Computed values

Formula & Space group & Functional & Bulk modulus B0 [GPa] \\
\hline
Sc5S7 & #12 & PBEsol & 92 \\
Cu2ZnSiTeSe3 & #1 & r²SCAN & 66 \\
In5Se & #12 & r²SCAN & 33 \\
CaPd4Al8 & #139 & r2SCAN+rVV10 & 127 \\
Ti10Si3As3 & #189 & r²SCAN & 142 \\
Ni6O7 & R-3 & r²SCAN & 176 \\
NaSrHg & #139 & r2SCAN+rVV10 & 23 \\
V4CrRu & #156 & r²SCAN & 238 \\